First-principles data

Within transition-state theory on HSE06-D3(BJ)//r2SCAN+rVV10, the reaction O-H* + B2H6 → O-B2H5* + H2 (first ligand exchange) on hydroxylated α-Al2O3(0001), with 15.3 bridging OH per nm² (1.37 nm² cell) (remark: r2SCAN+rVV10 missed its lab check on barriers; a lower path may exist; other bonds change too) is found to have a log10 of the gas-surface reaction rate in s⁻¹ per free site at a reactant gas pressure of 1 Torr and 100 °C of -16.6, a log10 of the gas-surface reaction rate in s⁻¹ per free site at a reactant gas pressure of 1 Torr and 200 °C of -12.7, a log10 of the gas-surface reaction rate in s⁻¹ per free site at a reactant gas pressure of 1 Torr and 300 °C of -10.1 and a log10 of the gas-surface reaction rate in s⁻¹ per free site at a reactant gas pressure of 1 Torr and 400 °C of -8.3.